First-principles data

We ran WC on CdMnP (#129) and found that its density of states within about 0.2 eV of the Fermi level is 0.618 states/eV per atom, its spin polarisation near the Fermi level is -24.06 % and its largest spin moment on one atom is 3.076 μB.
We ran r2SCAN+SOC on TiPd2Cu (#139) and found that its density of states within about 0.2 eV of the Fermi level is 0.462 states/eV per atom and its mean Fermi velocity is 4.224 10⁵ m/s.
We ran DFT-LDA on ordered Ca0.5Sr1.5Zn (#99) and found that its density of states within about 0.2 eV of the Fermi level is 0.736 states/eV per atom.
When FeNiZn2 (#123) is calculated with PBEsol+SOC, the density of states within about 0.2 eV of the Fermi level is 0.537 states/eV per atom, the largest spin moment on one atom is 2.386 μB and the largest orbital moment on one atom, in size is 0.068 μB.
When Hf2WAl3 (#166) (uniaxial strain ε = +3% along [0001]) is calculated with DFT (PBEsol), the density of states within about 0.2 eV of the Fermi level is 0.660 states/eV per atom, the energy relative to the unstrained cell is 10.52 meV/atom and the uniaxial stress, positive in tension is 6.539 GPa.
When LiSnAs (P63mc) is calculated with TASK, the density of states within about 0.2 eV of the Fermi level is 0.194 states/eV per atom.
We ran r2SCAN meta-GGA on Rh3CuNi4 (#123) and found that its density of states within about 0.2 eV of the Fermi level is 0.960 states/eV per atom, its spin polarisation near the Fermi level is -52.76 % and its largest spin moment on one atom is 0.976 μB.
We ran HSE06 hybrid DFT on Heusler TiCu2Al (-0.8% (001) biaxial strain) and found that its density of states within about 0.2 eV of the Fermi level is 0.329 states/eV per atom, its mean Fermi velocity is 6.561 10⁵ m/s, its energy relative to the unstrained cell is 0.665 meV/atom and its mean in-plane stress, positive in tension is -0.917 GPa.
We ran r2SCAN meta-GGA on YAlSi (#187) and found that its density of states within about 0.2 eV of the Fermi level is 0.147 states/eV per atom, its Drude plasma energy (mean over directions) is 2.050 eV, its resistivity times mean free path, ρλ (mean over directions) is 65.25 10⁻¹⁶ Ω m², its resistivity times mean free path, ρλ (in the basal plane) is 62.69 10⁻¹⁶ Ω m² and its mean Fermi velocity is 4.614 10⁵ m/s.
When ZrMoSe4 (#187) (keeping the TiMoSe4 lattice) is calculated with DFT-LDA, the density of states within about 0.2 eV of the Fermi level is 0.306 states/eV per atom.
When WAlO4 (Cmmm) (+2% biaxial strain in the (001) plane, other dimensions held) is calculated with DFT-LDA, the density of states within about 0.2 eV of the Fermi level is 0.236 states/eV per atom, the energy relative to the unstrained cell is 14.40 meV/atom and the mean in-plane stress, positive in tension is 11.79 GPa.
We ran r2SCAN meta-GGA on CoNi2RhAl4 (#47) and found that its density of states within about 0.2 eV of the Fermi level is 0.484 states/eV per atom.
We ran r2SCAN meta-GGA on V4AlC2P (#187) and found that its density of states within about 0.2 eV of the Fermi level is 0.448 states/eV per atom.
We ran HSE06 hybrid DFT on CaPdAl6 (#123) (-0.8% (001) biaxial strain) and found that its density of states within about 0.2 eV of the Fermi level is 0.254 states/eV per atom, its energy relative to the unstrained cell is 1.222 meV/atom and its mean in-plane stress, positive in tension is -0.959 GPa.
We ran MS-PBEl on MoPt (#51) (-0.8% (010) biaxial strain) and found that its density of states within about 0.2 eV of the Fermi level is 0.673 states/eV per atom, its mean Fermi velocity is 3.850 10⁵ m/s, its energy relative to the unstrained cell is 4.310 meV/atom and its mean in-plane stress, positive in tension is -5.439 GPa.
We ran r2SCAN meta-GGA on NaO3 (#44) and found that its density of states within about 0.2 eV of the Fermi level is 0.342 states/eV per atom and its mean Fermi velocity is 2.197 10⁵ m/s.
We ran HSE12s on WPt5 (P-62m) and found that its density of states within about 0.2 eV of the Fermi level is 0.817 states/eV per atom.
When V3In (Cmmm) is calculated with HSE12s, the density of states within about 0.2 eV of the Fermi level is 0.764 states/eV per atom and the mean Fermi velocity is 3.214 10⁵ m/s.
When Pb2VO4 (I4/mmm) is calculated with PBEsol+SOC, the density of states within about 0.2 eV of the Fermi level is 0.311 states/eV per atom, the largest spin moment on one atom is 0.933 μB and the largest orbital moment on one atom, in size is 0.009 μB.
When Sc3Pt2Zn (#123) is calculated with HSE06 hybrid DFT (remark: doubtful), the density of states within about 0.2 eV of the Fermi level is 0.374 states/eV per atom.
When Pd8Te (I4/mmm) is calculated with DFT (PBEsol), the density of states within about 0.2 eV of the Fermi level is 1.032 states/eV per atom, the shear modulus (Hill average) is 40.97 GPa, the Young's modulus (Hill average) is 114.6 GPa, the elastic constant C11 is 278.7 GPa, the elastic constant C12 is 115.3 GPa and the elastic constant C13 is 170.0 GPa.
When V2AlC MAX phase (#194) is calculated with TM, the density of states within about 0.2 eV of the Fermi level is 0.552 states/eV per atom.
When Zr3S4Te2 (P-3m1) is calculated with r2SCAN+rVV10, the density of states within about 0.2 eV of the Fermi level is 0.208 states/eV per atom.
When L12 NbRu3 is calculated with DFT (PBEsol), the density of states within about 0.2 eV of the Fermi level is 1.091 states/eV per atom and the mean Fermi velocity is 4.979 10⁵ m/s.